Ba2MgWO6(110)/MgB7(010) junction; r²SCAN+rVV10 with HSE06 band edges; valence offset (film less substrate) -3.09 eV; conduction offset (film less substrate) -0.95 eV
Pm-3m ScRh3(110) on P-4m2 InGaP2(100) [zincblende (110)]; r²SCAN+rVV10 with HSE06 band edges (remark: this method failed a lab check: a barrier's change between two metals on one substrate); electron barrier 1.11 eV; hole barrier 0.67 eV
Cu2GeTe3(010) on a CuCl(110) substrate; r²SCAN+rVV10 (remark: this method failed a lab check: work of separation); work of separation 0.23 J/m²
MoSi2(001)/Ag(001) interface; r²SCAN+rVV10; work of separation 2.24 J/m²; work of adhesion (at most twice the metal's surface energy) 2.24 J/m²; contact angle 43 degrees; spacing 1.98 Å